First-principles data

[r2SCAN-D4/SMD//B3LYP-D4] the aqueous reaction HOOCCOOH + Zr(OH)3(OZr(OH)3) → Zr(OH)3(OC(O)(C(O)(OH))) + Zr(OH)4, undissociated molecules at 1 mol/L in pure water, no explicit solvent (remark: checked against only a few measurements): Gibbs energy of reaction at 25 °C = -2.1 kJ/mol
[HISS] oxygen interstitial near the heterointerface of an amorphous HfO₂ film on amorphous In₂O₃, 6.8 Å into the amorphous In2O3 from interface 1, bonded to 1 In + 2 O at charge +2, bonded to 4 In at charge -2 (remark: one site in one model; a metastable level in HSE06; includes a wider rearrangement of the stack; the defect moves or rebonds away from this site; not converged with the cell's size; its depth differs with its charge; the same calculation in HSE06 missed its lab check): transition level above valence band of amorphous In2O3 (-1/-2) = 1.82 eV
[r2SCAN+rVV10] bixbyite (Ia-3) In₂O₃ with a hydroxylated (111) face carrying bridging OH at an areal density of 3.4 nm⁻², surface O atom (bonded to 2 In, and to Si of the adsorbate; level with the adsorbate-free surface's top heavy atom) beside the adsorbed product of the step O-H* + SiH(NMe2)3 → O-SiH(NMe2)2* + HNMe2, coverage 0.56 per nm² (remark: the product may have lower forms): shortest bond length O-In = 2.29 Å, longest bond length O-In = 2.40 Å, bond length O-Si (to the adsorbate) = 1.60 Å
[r2SCAN] MgZnO2 (Pmc21) with Zr on 6.25% of the Mg sites (1.3×10²¹ cm⁻³), ordered alloy, periodic array of neutral dopants, at the undoped r2SCAN lattice, no spin-orbit coupling (remark: not checked against measurements): Fermi level above the conduction band edge = 1.523 eV